First-principles data

According to r²SCAN, rhombohedral In4Ga3Sb3As4 [R3m] (remark: without LO-TO splitting) has a maximum zone-center phonon frequency (no LO-TO splitting) of 254 1/cm.
At the PET-OMat-S (machine-learned potential) level, Ca4MgTe5 [Immm] (-1% biaxial strain in the (001) plane) shows a strain-induced change in total energy of 1.535 meV per atom and a mean in-plane stress σ_∥ (positive = tensile) of -0.787 GPa.
According to PET-OMAD-S+D3(BJ) (machine-learned potential), chalcopyrite silver selenogallate [I-42d] (ε_[110] = +1.6%, uniaxial) has a strain-induced change in total energy of 0.997 meV per atom and a uniaxial stress (+ tensile, − compressive) of 0.833 GPa.
According to PBEsol, monoclinic CdIn2GeSbAs3 [Cm] (ε_[010] = -0.75%, uniaxial) has a min. optical phonon freq. at Γ (imag. as negative) of 40.11 1/cm.
At the LDA level, tetragonal BaSr2MgO [P4/mmm] (remark: without LO-TO splitting) shows a maximum zone-center phonon frequency (no LO-TO splitting) of 218 1/cm.
At the r²SCAN+D3(BJ) level, Cs2TeO3 [P321] shows a static ε_r of 7.9.
At the PBEsol level, orthorhombic RbAuO2 [Cmcm] shows a formation energy of -0.87 eV atom⁻¹.
According to r²SCAN, tetragonal Mg2ScZrAu2In2 [P-4m2] has a formation energy of -0.49 eV atom⁻¹.
According to HSE06+D3(BJ), cubic NSe2 [Im-3] has a calculated minimum vertical band gap of 0.637 eV.
At the r²SCAN+rVV10 level, Bi2OSe2 [C2/m] (remark: doubtful: it includes the strain energy of another functional's geometry) shows a formation energy of -0.72 eV atom⁻¹.
According to AM05, Ba2SrZn2 [P-3m1] has a near-Fermi-level density of states (DOS, window half-width ≈ 0.2 eV) of 1.175 states/eV per atom.
According to HSE06, tetragonal CoMn2Ni [P4/mmm] (at the lattice parameters of CoPt2Ni) has a calculated VBM–CBM gap of 0.00 eV.